Formula  Space group  Case  Theory  Result
monoclinic Sn3O4  #12  -  AFQMC on cohesion (with the RPA's size correction)  cohesive energy by AFQMC 4.60 eV per atom; share of the cohesive energy that comes from correlation 48 %
monoclinic FeP3O9  #9  -  r2SCAN+U  net moment 0.0 μB/atom
Ge3Sb2Se3  Pm-3m  -  r2SCAN+D4  shear modulus 32 GPa; Young's modulus 82 GPa
tetragonal Li2VN2  #137  (101) surface  r2SCAN meta-GGA  surface energy 0.6 J/m2